Computed values

| formula | space group | method | result |
|---|---|---|---|
| Fe3Rh2Ir4 | C2/m | r²SCAN | plasma frequency 2.66 eV; rms Fermi velocity 2.35 ×10⁵ m/s; resistivity times mean free path 17.9 ×10⁻¹⁶ Ω m²; lowest plasma frequency 2.16 eV; highest plasma frequency 3.05 eV; resistivity times mean free path along best axis 13.4 ×10⁻¹⁶ Ω m² |
| parapierrotite (TlSb5S8) | - | r²SCAN+rVV10 | electron density of states mass 3.2 m_e; effective density of conduction states at 300 K 1.5e+20 per cm³; distance to the next conduction band 0.00 eV; hole mass 4.3 m_e; hole density of states mass 5.8 m_e; effective density of valence states at 300 K 3.5e+20 per cm³ |
| Pd6CuAl2 | P42/mnm, No. 136 | r²SCAN | electrons per atom (filled shells, Pd 4d) 9.4; band centre from the Fermi level (filled shells, Pd 4d) -3.01 eV; electrons per atom (filled shells, Cu 3d) 9.7; band centre from the Fermi level (filled shells, Cu 3d) -2.46 eV; electrons per atom (filled shells, Al 3p) 2.0; band centre from the Fermi level (filled shells, Al 3p) -3.89 eV |
| Mg2AgAu4Zn | P4/mmm, No. 123 | r²SCAN | theoretical band gap with spin-orbit coupling 0.00 eV |
| Y5ZnIn4 | P4/mmm, No. 123 | r²SCAN | field gradient Vzz (Zn) 3.23 ×10²¹ V/m²; field gradient's asymmetry (Zn) 0.00; quadrupole coupling size (Zn) 9.54 MHz; highest NQR line (Zn) 2.86 MHz |
| NiPt5 | C2/m, No. 12 | r²SCAN | nearest neighbours (Pt–Pt) 2.71 Å; nearest neighbours (Ni–Pt) 2.73 Å |
| Ag3Sn3Se8 | R-3m, No. 166 | r²SCAN+rVV10 | mean Bader charge (Ag) 0.38 e; mean Bader charge (Sn) 1.36 e; mean Bader charge (Se) -0.65 e |
| caesium triborate | P212121, No. 19 | r²SCAN | electron density of states mass 0.55 m_e; effective density of conduction states at 300 K 1e+19 per cm³; distance to the next conduction band 0.96 eV; hole mass 11 m_e; hole density of states mass 10 m_e; effective density of valence states at 300 K 8.5e+20 per cm³ |
| CdP3 | Pmmn, No. 59 | r²SCAN | absorption of a small sphere in water (400 to 700 nm) 10 μm²/μm³; absorption of a small sphere in water (700 to 1350 nm) 2.5 μm²/μm³ |
| KNb(PO4)2 | C2/c, No. 15 | HSE06 | theoretical least direct gap 4.37 eV; theoretical band gap with spin-orbit coupling 4.32 eV |
| ZrTiMoO6 | Pc | HSE06 | sizes of the largest moments within atomic spheres (Mo) 1.08 μB |
| Fr2NaYbCl6 | Fm-3m, No. 225 | r²SCAN+rVV10 | energy above hull 0.0 meV/atom; density 4.72 g/cm³; formation energy with spin-orbit coupling -2.421 eV/atom |
| Ni2SnAs | Pmmn | r²SCAN | elastic constant (C44) 79.6 GPa; elastic constant (C55) 38.9 GPa; elastic constant (C66) 83.7 GPa |
| RaCaMgBi2 | Cmc21, No. 36 | r²SCAN+rVV10 | field gradient Vzz (Ra) -7.23 ×10²¹ V/m²; field gradient's asymmetry (Ra) 0.26; field gradient Vzz (Ca) 1.17 ×10²¹ V/m²; field gradient's asymmetry (Ca) 0.25; quadrupole coupling size (Ca) 1.16 MHz; highest NQR line (Ca) 0.247 MHz |
| Tl6TeO12 | R-3, No. 148 | r²SCAN | shear modulus 43.1 GPa; Young's modulus 117 GPa; Poisson ratio 0.36; density 9.91 g/cm³; hydrostatic bulk modulus 136 GPa; universal anisotropy index 0.46 |
| diiodine tetroxide | P21/c, No. 14 | HSE06 | theoretical band gap 2.53 eV |
| CsRb2TlBr4 | P2/m | r²SCAN | r2SCAN gap without the coupling 4.21 eV |
| KTlBa2F8 | P2/m, No. 10 | r²SCAN | volume 18.1 Å³/atom |
| Sr2SnO2Se2 | C2/m, No. 12 | r²SCAN shifted to the HSE06 gap | refractive index at 589 nm (nearly perpendicular to the bc plane) 2.22; refractive index at 589 nm (at 10° from c) 2.47; refractive index at 589 nm (along b) 2.55 |
| Hf4BN2 | Cmcm, No. 63 | r²SCAN | mean Bader charge (Hf) 1.52 e; mean Bader charge (B) -2.11 e; mean Bader charge (N) -1.99 e |
| Sr2Pt4ZnSb3 | P-4m2, No. 115 | r²SCAN | permittivity at 633 nm (ε1) -1.3; permittivity at 633 nm (ε2) 12 |
| Ti3RhPt2 | P4/mmm, No. 123 | r²SCAN | nearest neighbours (Ti–Rh) 2.68 Å; nearest neighbours (Ti–Pt) 2.78 Å |
| TlMoCl5 | P-1 | r²SCAN+U+rVV10 | mean electron mass 1.50 m_e |
| MnReF6 | R-3, No. 148 | r²SCAN+U | site moments (Mn) 4.26 μB; site moments (Re) -1.47 μB; site moments (F) -0.05 μB |
| Ti6PdIn | Pm-3 | r²SCAN | elastic constant (C11) 205 GPa; elastic constant (C12) 75.7 GPa; elastic constant (C44) 49.5 GPa |
| gadolinium disulfide | P21/c, No. 14 | r²SCAN | bulk modulus 83 GPa |
| K2Cu5Te5 | Cmcm, No. 63 | HSE06 | theoretical band gap 0.00 eV |
| ZnGeSe2 | P3m1, No. 156 | r²SCAN+rVV10 shifted to the HSE06 gap | refractive index at long wavelengths 3.23; electronic permittivity 10.5; refractive index at 589 nm 4.16; birefringence at long wavelengths 0.115; birefringence at 589 nm 0.097; onset of direct absorption at 1 per μm 1.90 eV |
| GdPtSn | Pnma, No. 62 | r²SCAN | net moment 0.00 μB/atom |
| MnPd3In2 | P4/mmm | r²SCAN | mean Bader basin volume (Mn) 11.7 Å³; mean Bader basin volume (Pd) 18.6 Å³; mean Bader basin volume (In) 16.1 Å³ |
| Re2SCl12 | P21/m | r²SCAN+rVV10 | mean Bader basin volume (Re) 12.8 Å³; mean Bader basin volume (S) 13.2 Å³; mean Bader basin volume (Cl) 27.8 Å³ |
| Ni3Pd3Pt | R-3, No. 148 | r²SCAN | site moments (Ni) 1.03 μB; site moments (Pd) 0.27 μB; site moments (Pt) 0.37 μB |